With DFT-r2SCAN, we obtain for NbPt2Zn [I4/mmm] a density of 14.82 g/cm³, an energy above competing phases of 118 meV/atom, a cohesive energy of 5.40 eV/atom and a states at Fermi level of 0.50 per eV per atom.